Q: What does DFT (PBE) give for a neutral niobium-site vacancy (V_Nb) in WC-type niobium mononitride (P-6m2, hexagonal) (under -0.5% of biaxial strain in the (0001) plane, 36-atom cell, Nb-rich)?
A: The E_f is 3.37 eV.

Q: What does DFT (PBEsol) give for a neutral sulfur-site vacancy (V_S) in a sheet of WSSe (36-atom cell, from the pure elements)?
A: The E_f is 3.26 eV.

Task: estimate the SevenNet-l3i5 (machine-learned potential) result for a neutral Ni vacancy in NiCu2Al (F-43m) (32-atom cell, from the pure elements).
Answer: E_f 0.82 eV

Q: What does WC give for a neutral antimony-site vacancy (V_Sb) in La2Au3Sb (Pmm2, orthorhombic) (under +1% of biaxial strain in the (001) plane (on the ordered crystal's own axes), 24-atom cell, from the pure elements) (remark: doubtful: it includes the strain energy of another functional's geometry)?
A: The E_f is 2.25 eV.

Q: What does SevenNet-0 (machine-learned potential) give for a neutral hafnium-site vacancy (V_Hf) (4-fold site) in HfGe2N4 (R3m, rhombohedral) (28-atom cell, from the pure elements)?
A: The E_f is 10.78 eV.

Q: What does DFT (PBE) give for a neutral silicon-on-hafnium antisite defect (Si_Hf) (site 2 of 2) in Hf2GeSiO8 (I-4, tetragonal) (24-atom cell, from the pure elements)?
A: The E_f is 6.83 eV.

Task: estimate the MACE-MPA-0 (machine-learned potential) result for a neutral selenium-site vacancy (V_Se) in ThSbSe (P4/nmm, tetragonal) (24-atom cell, from the pure elements).
Answer: E_f 4.21 eV

Q: What does DFT (PBEsol) give for a neutral titanium-site vacancy (V_Ti) (site 2 of 2) in HfTi3O8 (Cmmm, orthorhombic) (24-atom cell, from the pure elements)?
A: The E_f is 15.54 eV.